DFT results

Crystal  System  Functional  Remark  Result
rough fcc Cu(100) surface with 0.75 monolayer of self-adatoms randomly distributed over lattice sites  2 structures sampled and averaged, surface repeat unit of 102 Å²  LAK + Boltzmann transport  the same calculation in r2SCAN missed its lab check  diffuseness 1 - p of electron scattering (share of drift momentum lost, 0 if specular) 0.454; added resistivity times thickness per surface of a thick film 5.17 μΩ cm nm
clean, flat fcc Al(111) surface  lateral cell area of 111 Å²  r²SCAN + Boltzmann transport  this method missed its lab check  diffuseness 1 - p of electron scattering (share of drift momentum lost, 0 if specular) 0.476; added resistivity times thickness per surface of a thick film 4.51 μΩ cm nm; diffuseness 1 - p of electron scattering (share of drift momentum lost, 0 if specular) (before relaxation) 0.476; added resistivity times thickness per surface of a thick film (if it were fully diffuse) 9.47 μΩ cm nm
Pnma Rh2Si(010) with one adsorbed Cl atom per cell  lateral cell area of 80 Å²  PBEsol + Boltzmann transport  the same calculation in r2SCAN missed its lab check on pure metals; a wider cell would probably scatter more  diffuseness 1 - p of electron scattering (share of drift momentum lost, 0 if specular) 0.665; added resistivity times thickness per surface of a thick film (averaged over current directions) 15.10 μΩ cm nm; added resistivity times thickness per surface of a thick film (current along [100]) 20.19 μΩ cm nm; added resistivity times thickness per surface of a thick film (current along [001]) 10.02 μΩ cm nm; diffuse-scattering cross-section per defect 18.5 Å²; rise in resistivity times thickness over the clean surface's, scaled to one defect per nm² 4.21 μΩ cm nm
SiO2/Rh(111) interface with fcc Rh and a thin melt-quenched SiO2 layer  39 atoms/nm² layer, averaged over 2 samples, 100 Å² surface cell  r²SCAN + Boltzmann transport  this method missed its lab check; a learned potential made the layer  diffuseness 1 - p of electron scattering (share of drift momentum lost, 0 if specular) 0.895; added resistivity times thickness per surface of a thick film 4.64 μΩ cm nm